Calculated properties

| Compound | Space group | System | Functional | Result |
|---|---|---|---|---|
| Ti2Co6B | Fm-3m, No. 225 | (110) surface plane, terminated by 2 Co over Ti2Co2B | r2SCAN meta-GGA | outer atoms move out from slab middle (Co) -0.15 Å |
| Ba4Sr8Ca | R-3m, No. 166 | (10-11) surface plane, terminated by Sr over Ba, Sr, Sr, Ba, Sr and Ca | r2SCAN meta-GGA | outer atoms move out from slab middle (Sr) -0.11 Å |
| YRu2Ge2 | I4/mmm | (101) surface, ending in Ge over Ru | r2SCAN meta-GGA | outer atoms move out from slab middle (Ge) 0.03 Å |
| CoIn3 | P4_2/mnm, No. 136 | (111) surface plane, terminated by a half layer of In over In | r2SCAN meta-GGA | outer atoms move out from slab middle (In) 0.03 Å |
| SrZn2Ge2 | I4/mmm, No. 139 | (103) surface plane, terminated by Zn over Ge | r2SCAN meta-GGA | outer atoms move out from slab middle (Zn) -0.34 Å |
| L10 FePt | P4/mmm | (101) surface, ending in FePt over FePt | r2SCAN meta-GGA | outer atoms move out from slab middle (Pt) -0.14 Å; outer atoms move out from slab middle (Fe) 0.12 Å |
| MgHfRhIn | P4mm, No. 99 | (100) surface plane, terminated by a half layer of MgHf over RhIn | r2SCAN meta-GGA | outer atoms move out from slab middle (Mg) -0.03 Å; outer atoms move out from slab middle (Hf) -0.24 Å |
| Ba3OS2 | P-3m1, No. 164 | (10-11) surface plane, terminated by a half layer of O over Ba | r²SCAN+rVV10 | outer atoms move out from slab middle (O) -0.96 Å |
| CsC2O2 | C2/m, No. 12 | (111) surface plane, terminated by O over C | r2SCAN meta-GGA | outer atoms move out from slab middle (O) -0.21 Å |
| EuMoO4F | P2_1/c, No. 14 | (001) surface plane, terminated by O over F (out of OF), O (out of OF) and Mo | r2SCAN meta-GGA | outer atoms move out from slab middle (O) 0.03 Å |
| Tb3Si2S8I | C2/c | (001) surface, ending in Si over S | r2SCAN meta-GGA | outer atoms move out from slab middle (Si) -0.10 Å |
| ZrNi4In | F-43m | (100) surface, ending in half a plane of Zr over 2 Ni | r2SCAN meta-GGA | outer atoms move out from slab middle (Zr) -0.46 Å |
| SrPtSb | P-6m2, No. 187 | (0001) surface plane, terminated by a half layer of Sr over PtSb | r²SCAN+rVV10 | outer atoms move out from slab middle (Sr) -0.47 Å |
| Ca4GeN4 | P-1 | (-113) surface, ending in CaN over Ca3GeN3 | r2SCAN meta-GGA | outer atoms move out from slab middle (Ca) -0.27 Å; outer atoms move out from slab middle (N) -0.34 Å |
| CaFe2O4-type SrY2O4 | - | (100) surface plane, terminated by a half layer of Sr over O | r2SCAN meta-GGA | outer atoms move out from slab middle (Sr) -0.18 Å |
| Heusler Pd2TiAl | Fm-3m, No. 225 | (100) surface plane, terminated by a half layer of Pd over TiAl | r2SCAN meta-GGA | outer atoms move out from slab middle (Pd) -0.20 Å |